Calculated properties

Crystal  Space group  Case  Theory  Remark  Result
CsSrCO3F  P-6m2  -1% biaxial strain in the (11-20) plane  GLLB-SC  doubtful  reciprocal of the direction-averaged inverse hole effective mass 3.269 m_e
WSbBi  I4/mmm  -0.8% uniaxial strain along [001]  r2SCAN+rVV10  -  mean transverse strain ε_trans 0.104 %
orthorhombic CaCuO2  Cmmm  pressurized to 12 GPa  DFT (PBEsol)  -  volume 11 Å3/atom
cubic BaO3Ta  Pm-3m  -  DFT (r2SCAN)  -  bulk modulus K 196 GPa
tetragonal Bi2ClGdO4  P4/mmm  (001) biaxial strain, ε∥ = -3%, ε⊥ = 0  hybrid DFT (HSE06)  without LO-TO splitting  highest-frequency Γ mode without LO–TO splitting 583 cm⁻¹
monoclinic Ge2Nb2Si4W  C2/m  -  DFT (r2SCAN)  -  unit-cell parameter a 12.82 Å; cell length b 3.290 Å; lattice constant c 8.147 Å; D_calc 7.844 g/cm³; mean nearest-neighbour distance 2.654 Å; β (conventional cell) 129.4 degrees
CrB-type GeY  Cmcm  -  optB88-vdW  -  volume 23 Å3/atom
BeZnSeTe  Pmm2  -  HISS  -  calculated band gap 2.6 eV
trigonal PtS8Sn2Zr  P3m1  +3% axial strain along [1-100] at fixed cross-section  GLLB-SC  -  calculated direct gap Eg,dir 1.975 eV
Ba2LaTaO6  R-3  -  rSCAN  doubtful  conduction-band effective mass 0.86 m_e
cubic CrNi7  Fm-3m  -  BLYP  -  net magnetic moment μ 0.6 μB per atom
K2AlH5  P4/mmm  -  DFT (r2SCAN)  -  calculated direct gap Eg,dir 3.156 eV
orthorhombic BrI2Li3  Imm2  -  DFT (LDA)  -  volume 28 Å3/atom
orthorhombic CCsNS  Pbcm  -  DFT (PBEsol)  -  conduction-band effective mass 1.02 m_e
orthorhombic Cd2Mg2Te5Zn  Imm2  -  PET-OMat-S (machine-learned potential)  -  volume 34 Å3/atom
monoclinic HfSe6SnTa  Cm  pressurized to 3 GPa  r2SCAN+D3(BJ)  -  longest center-to-vertex distance in the Ta coordination polyhedron 2.597 Å; relative volume variation -7.221 %
tetragonal CeCu2Si2  I4/mmm  -  DFT (PBEsol)  -  lowest optical phonon frequency at Γ (imaginary shown as negative) 86.49 cm⁻¹
tetragonal CuFe2Ta3  P4/mmm  -  DFT (r2SCAN)  -  volume 15 Å3/atom
antiperovskite OSnSr3  -  (001) in-plane biaxial strain of -1%  DFT (r2SCAN)  -  E_strain 1.985 meV atom⁻¹; mean biaxial stress (tension positive) -1.076 GPa
Sc2S2Te  Immm  -  optB88-vdW  doubtful: it includes the strain energy of another functional's geometry  formation enthalpy -1.9 eV atom⁻¹
monoclinic AgCl4K2Rb  P2/m  -  PET-MAD-S 1.6 (machine-learned potential)  -  lowest optical phonon frequency at Γ (imaginary shown as negative) -30.53 cm⁻¹
monoclinic Ca2GeS4  P21/m  under uniaxial strain of +1.2% in the [001] direction  SCAN+rVV10  -  calculated direct gap Eg,dir 2.635 eV
BaMg2Au2  I4/mmm  +1.5% uniaxial strain along [001], other dimensions held  DFT (LDA)  -  D(E) averaged from about 0.2 eV below to about 0.2 eV above EF 0.459 states/eV per atom; E_strain 1.524 meV atom⁻¹; uniaxial stress (+ tensile, − compressive) 1.359 GPa
monoclinic MoW6  C2/m  -  DFT (r2SCAN)  -  mean bond length between the Mo site and its 8 nearest neighbours 2.744 Å